In₅Bi₂ intermetallic (C2/m) / r2SCAN+rVV10 / band centre from the Fermi level (filled shells, Bi 6p): -2.72 eV
Tl2InPaTe4 (P2/m) / r2SCAN+rVV10 / band centre from the Fermi level (filled shells, Te 5p): -2.69 eV
Y₆AsS₅ (C2/m) / r²SCAN / band centre from the Fermi level (filled shells, S 3p): -5.54 eV
Sc4Mn2Ga3C3 (C2/c) / r²SCAN / band centre from the Fermi level (filled shells, Ga 4p): -2.54 eV / electrons per atom (filled shells, C 2p): 3.4 / band centre from the Fermi level (filled shells, C 2p): -2.69 eV
europium bismuth antimonide EuBiSb (Cmcm) / r2SCAN+rVV10 / band centre from the Fermi level (filled shells, Bi 6p): -2.46 eV / electrons per atom (filled shells, Sb 5s): 1.6 / band centre from the Fermi level (filled shells, Sb 5s): -9.48 eV / electrons per atom (filled shells, Sb 5p): 3.3 / band centre from the Fermi level (filled shells, Sb 5p): -2.94 eV
cesium rhodium uranium sulfide CsRhUS₃ (Cmcm) / r2SCAN+rVV10 / band centre from the Fermi level (filled shells, U 5f): -1.02 eV / electrons per atom (filled shells, S 3p): 4.4 / band centre from the Fermi level (filled shells, S 3p): -3.61 eV
calcium indium arsenide CaInAs (P4/nmm) / r2SCAN+rVV10 / band centre from the Fermi level (filled shells, As 4p): -1.50 eV
manganese tin sulfide Mn₄SnS₈ (R3̄m) / r²SCAN / band centre from the Fermi level (filled shells, S 3p): -3.66 eV
BaHf2CuAs4 (Cmcm) / r²SCAN / band centre from the Fermi level (filled shells, As 4s): -10.68 eV / electrons per atom (filled shells, As 4p): 4.1 / band centre from the Fermi level (filled shells, As 4p): -2.60 eV
ZrInBi intermetallic (I4/mmm) / r2SCAN+rVV10 / band centre from the Fermi level (filled shells, Bi 6s): -11.47 eV / electrons per atom (filled shells, Bi 6p): 3.3 / band centre from the Fermi level (filled shells, Bi 6p): -3.37 eV
gold tin telluride AuSnTe₄ (P2/m) / r2SCAN+rVV10 / band centre from the Fermi level (filled shells, Te 5s): -11.56 eV / electrons per atom (filled shells, Te 5p): 4.2 / band centre from the Fermi level (filled shells, Te 5p): -3.07 eV
BiMnSe3 (P21/m) / r2SCAN+rVV10 / band centre from the Fermi level (filled shells, Se 4p): -2.98 eV
Tl2PtI5 (Fmmm) / r2SCAN+rVV10 / band centre from the Fermi level (filled shells, I 5p): -2.55 eV
lutetium nickel arsenide Lu₂Ni₁₂As₇ (P6̄) / r²SCAN / band centre from the Fermi level (filled shells, As 4s): -12.73 eV / electrons per atom (filled shells, As 4p): 3.8 / band centre from the Fermi level (filled shells, As 4p): -5.15 eV
bismuth titanium selenide BiTi₂Se₆ (C2/m) / r2SCAN+rVV10 / band centre from the Fermi level (filled shells, Se 4p): -2.42 eV
yttrium indium arsenide Y₂InAs (R3̄m) / r2SCAN+rVV10 / band centre from the Fermi level (filled shells, As 4s): -10.81 eV / electrons per atom (filled shells, As 4p): 3.9 / band centre from the Fermi level (filled shells, As 4p): -2.77 eV
Y₈AsP₄S₃ (R3̄m) / r²SCAN / band centre from the Fermi level (filled shells, P 3p): -3.28 eV / electrons per atom (filled shells, S 3p): 4.7 / band centre from the Fermi level (filled shells, S 3p): -5.04 eV
praseodymium silver arsenide PrAgAs₂ (Pnma) / r²SCAN / band centre from the Fermi level (filled shells, As 4p): -2.72 eV
CuInBi intermetallic (F4̄3m) / r²SCAN / band centre from the Fermi level (filled shells, Bi 6s): -11.07 eV / electrons per atom (filled shells, Bi 6p): 3.3 / band centre from the Fermi level (filled shells, Bi 6p): -3.42 eV
hafnium tin carbide MAX phase (P6₃/mmc) / r²SCAN / band centre from the Fermi level (filled shells, C 2p): -3.96 eV
scandium zirconium tin carbide ScZrSnC (P3̄m1) / r²SCAN / band centre from the Fermi level (filled shells, Sn 5p): -2.73 eV / electrons per atom (filled shells, C 2p): 3.4 / band centre from the Fermi level (filled shells, C 2p): -2.84 eV
NaCl-type PaAs / r²SCAN / band centre from the Fermi level (filled shells, As 4p): -3.33 eV
Cs₂Tl₃Bi intermetallic (C2/c) / r²SCAN / band centre from the Fermi level (filled shells, Bi 6s): -10.18 eV / electrons per atom (filled shells, Bi 6p): 3.5 / band centre from the Fermi level (filled shells, Bi 6p): -1.54 eV
In2Ta2NbSe6 (R32) / r²SCAN / band centre from the Fermi level (filled shells, Nb 4d): -2.55 eV / electrons per atom (filled shells, Se 4p): 4.4 / band centre from the Fermi level (filled shells, Se 4p): -3.61 eV
Tl₂PuGeTe₄ (P2/m) / r2SCAN+rVV10 / band centre from the Fermi level (filled shells, Te 5p): -2.07 eV
silver gallium selenide AgGa₄Se₇ (Pmn2₁) / r2SCAN+rVV10 / band centre from the Fermi level (filled shells, Se 4p): -2.68 eV
GaAlBi intermetallic (P2₁/m) / r²SCAN / band centre from the Fermi level (filled shells, Bi 6s): -10.77 eV / electrons per atom (filled shells, Bi 6p): 3.1 / band centre from the Fermi level (filled shells, Bi 6p): -2.79 eV
platinum indium selenide PtIn₁₀Se₁₀ (Pbam) / r2SCAN+rVV10 / band centre from the Fermi level (filled shells, Se 4p): -2.47 eV
calcium lanthanum telluride CaLaTe₂ (R3̄m) / r2SCAN+rVV10 / band centre from the Fermi level (filled shells, Te 5p): -3.88 eV
La₂AsSe (I4₁/amd) / r2SCAN+rVV10 / band centre from the Fermi level (filled shells, As 4p): -2.64 eV / electrons per atom (filled shells, Se 4p): 4.5 / band centre from the Fermi level (filled shells, Se 4p): -4.26 eV
La₂CuBi₄ intermetallic (P4̄m2) / r2SCAN+rVV10 / band centre from the Fermi level (filled shells, Bi 6s): -10.59 eV / electrons per atom (filled shells, Bi 6p): 3.4 / band centre from the Fermi level (filled shells, Bi 6p): -2.14 eV
Ca5GaBi6 (C2/m) / r2SCAN+rVV10 / band centre from the Fermi level (filled shells, Bi 6p): -2.52 eV